First-principles data

Within HSE06, Ta3Nb3Pt2 (space group R32) is found to have a density of states within about 0.2 eV of the Fermi energy of 0.784 states/eV per atom.

a (0 1 0)-oriented WIrCo₂ surface (space group Cmcm, orthorhombic) (t_film = 8.9 Å) was studied in r²SCAN+rVV10 (remark: doubtful: it includes the strain energy of another functional's geometry), where its specific surface energy equals 3.64 J m-2.